## β-Al1.5Ga0.5O3/β-Al0.5Ga1.5O3 interface, pseudomorphic on β-Al1.5Ga0.5O3(−201)
a dielectric-dependent hybrid+SOC results
remark: this method failed a lab check: barrier for holes
hole barrier from β-Al1.5Ga0.5O3 into β-Al0.5Ga1.5O3: -0.337 eV

## LaSc0.75Lu0.25O3/LaScO3 interface, pseudomorphic on BaSnO3(001)
a dielectric-dependent hybrid+SOC results
hole barrier from LaSc0.75Lu0.25O3 into LaScO3: 0.190 eV
calculated E_g(LaSc0.75Lu0.25O3): 6.00 eV
calculated E_g(LaScO3): 6.04 eV

## SrTiO3/YInO3 interface, pseudomorphic on YInO3(001)
a dielectric-dependent hybrid+SOC results
hole barrier from SrTiO3 into YInO3: 0.229 eV
calculated E_g(SrTiO3): 3.34 eV
calculated E_g(YInO3): 4.80 eV

## Zn0.125Cd0.375Mg0.5Te/In0.8125Al0.1875Sb on Cd0.3125Mg0.6875Te(110)
HSE06+SOC results
hole barrier from Zn0.125Cd0.375Mg0.5Te into In0.8125Al0.1875Sb: -1.04 eV
calculated E_g(Zn0.125Cd0.375Mg0.5Te): 2.08 eV
calculated E_g(In0.8125Al0.1875Sb): 0.382 eV

## β-Ga2O3/β-Al0.75In0.25GaO3 interface, pseudomorphic on β-Ga2O3(001)
a dielectric-dependent hybrid+SOC results
remark: this method failed a lab check: barrier for holes
hole barrier from β-Ga2O3 into β-Al0.75In0.25GaO3: 0.0126 eV

## In0.0625Al0.9375N/AlN interface, pseudomorphic on AlN(0001)
HSE06+SOC results
remark: this method failed a lab check: barrier for holes
hole barrier from In0.0625Al0.9375N into AlN: 0.182 eV

## Al0.75Ga0.25N/In0.0625Al0.6875Ga0.25N interface, pseudomorphic on GaN(0001)
HSE06+SOC results
remark: this method failed a lab check: barrier for holes
hole barrier from Al0.75Ga0.25N into In0.0625Al0.6875Ga0.25N: -0.0115 eV

## Al0.6875Ga0.3125As/Ge on GaAs(110)
HSE06+SOC results
hole barrier from Al0.6875Ga0.3125As into Ge: -1.04 eV
calculated E_g(Al0.6875Ga0.3125As): 1.95 eV
calculated E_g(Ge): 0.711 eV

## β-Al0.25Ga1.75O3/β-Al0.5In0.25Ga1.25O3 on β-Ga2O3(−201)
a dielectric-dependent hybrid+SOC results
remark: this method failed a lab check: barrier for holes
hole barrier from β-Al0.25Ga1.75O3 into β-Al0.5In0.25Ga1.25O3: -0.160 eV

## InAs0.375P0.625/Cd0.6875Mg0.3125Se0.8125Te0.1875 interface, pseudomorphic on GaSb(110)
HSE06+SOC results
hole barrier from InAs0.375P0.625 into Cd0.6875Mg0.3125Se0.8125Te0.1875: 0.677 eV
calculated E_g(InAs0.375P0.625): 0.579 eV
calculated E_g(Cd0.6875Mg0.3125Se0.8125Te0.1875): 1.76 eV

## BaSnO3/Ba0.5Sr0.5ZrO3 interface, pseudomorphic on SrZr0.5Sn0.5O3(001)
a dielectric-dependent hybrid+SOC results
hole barrier from BaSnO3 into Ba0.5Sr0.5ZrO3: -0.141 eV
calculated E_g(BaSnO3): 3.30 eV
calculated E_g(Ba0.5Sr0.5ZrO3): 5.56 eV

## β-Al0.25In0.25Ga1.5O3/β-Al0.5In0.5GaO3 interface, pseudomorphic on β-Al0.25In0.25Ga1.5O3(010)
a dielectric-dependent hybrid+SOC results
remark: this method failed a lab check: barrier for holes
hole barrier from β-Al0.25In0.25Ga1.5O3 into β-Al0.5In0.5GaO3: -0.179 eV

## ZnO/Mg0.0625Zn0.9375O interface, pseudomorphic on GaN(10−10)
HSE06+SOC results
remark: this method failed a lab check: barrier for holes
hole barrier from ZnO into Mg0.0625Zn0.9375O: 0.0511 eV

## SrSn0.5Ti0.5O3/KTaO3 interface, pseudomorphic on SrTiO3(001)
a dielectric-dependent hybrid+SOC results
hole barrier from SrSn0.5Ti0.5O3 into KTaO3: -0.121 eV
calculated E_g(SrSn0.5Ti0.5O3): 5.31 eV
calculated E_g(KTaO3): 3.85 eV

## AlAs0.75P0.25/Zn0.1875Cd0.8125S interface, pseudomorphic on GaAs(110)
HSE06+SOC results
hole barrier from AlAs0.75P0.25 into Zn0.1875Cd0.8125S: 0.907 eV
calculated E_g(AlAs0.75P0.25): 1.98 eV
calculated E_g(Zn0.1875Cd0.8125S): 2.23 eV

## GaAs0.3125Sb0.6875/CdS0.8125Se0.1875 interface, pseudomorphic on InP(110)
HSE06+SOC results
hole barrier from GaAs0.3125Sb0.6875 into CdS0.8125Se0.1875: 1.85 eV
calculated E_g(GaAs0.3125Sb0.6875): 0.693 eV
calculated E_g(CdS0.8125Se0.1875): 1.91 eV